Calculated properties

Compound & Symmetry & Method & Remark & Mixing energy relative to Rb$_{2}$PdC$_{2}$ and Rb$_{2}$PtC$_{2}$ in the P$\bar{3}$m1 structure [meV per atom] \\
\hline
monoclinic PtPdRb$_{4}$C$_{4}$ & C2/m & DFT-LDA & doubtful: it includes the strain energy of another functional's geometry & 0.205 \\